DFT results

crystal & space group & case & theory & remark & result \\
\hline
SnPOF$_7$ & Pbca & Pb on the Sn site (Pb$_{Sn}$) & r2SCAN+rVV10, against HSE06's band edges & - & donor CTL below the CB minimum 5.45 eV; acceptor charge transition level referenced to the VBM 4.10 eV; deepest defect energy level (above the VBM or below the CBM, whichever is closer) 2.93 eV; photon energy ħω_max at the maximum of the defect emission band 3.39 eV; classical capture barrier 1.40 eV \\
ScGa3N4 & Cm & interstitial Li & a hydrogen-like model (on r2SCAN's band mass) & a hydrogen-like estimate & donor CTL below the CB minimum 0.03 eV; deepest defect energy level (above the VBM or below the CBM, whichever is closer) 0.03 eV \\
orthorhombic CaTiO3 & Pnma & Sc on Ti's site & r2SCAN, against HSE06's band edges & - & donor CTL below the CB minimum 3.33 eV; acceptor charge transition level referenced to the VBM 0.59 eV; deepest defect energy level (above the VBM or below the CBM, whichever is closer) 0.59 eV \\
SnV$_4$O$_{12}$ & C2 & Mn on the vanadium site (Mn$_{V}$) & r2SCAN, against HSE06's band edges & - & donor CTL below the CB minimum 2.82 eV; acceptor charge transition level referenced to the VBM 3.23 eV; deepest defect energy level (above the VBM or below the CBM, whichever is closer) 1.42 eV; photon energy ħω_max at the maximum of the defect emission band 2.08 eV; classical capture barrier 1.49 eV \\
scheelite-type dysprosium niobate & - & Li in an interstitial position (Li$_{i}$) & r2SCAN, against HSE06's band edges & 4f levels left out & donor CTL below the CB minimum 0.94 eV; deepest defect energy level (above the VBM or below the CBM, whichever is closer) 0.94 eV \\
ordered Zr$_{0.5}$Ti$_{0.5}$O$_2$ & P2$_1$2$_1$2 & Li in an interstitial position (Li$_{i}$) & r2SCAN, against HSE06's band edges & - & donor CTL below the CB minimum 0.50 eV; deepest defect energy level (above the VBM or below the CBM, whichever is closer) 0.50 eV \\
magnesium orthovanadate (Mg$_3$V$_2$O$_8$) & Cmce & Ru on the vanadium site (Ru$_{V}$) & r2SCAN, against HSE06's band edges & - & donor CTL below the CB minimum 2.27 eV; acceptor charge transition level referenced to the VBM 3.80 eV; deepest defect energy level (above the VBM or below the CBM, whichever is closer) 2.27 eV; photon energy ħω_max at the maximum of the defect emission band 1.81 eV; classical capture barrier 0.93 eV \\
kyanite (Al$_2$SiO$_5$) & - & O self-interstitial (O$_{i}$) & r2SCAN, against HSE06's band edges & - & donor CTL below the CB minimum 6.37 eV; acceptor charge transition level referenced to the VBM 3.90 eV; deepest defect energy level (above the VBM or below the CBM, whichever is closer) 3.80 eV \\